Calculated properties

With PET-OMAD-S (machine-learned potential), we obtain for O3-NaRhO₂ (R3̄m) a bulk modulus B0 of 124 GPa.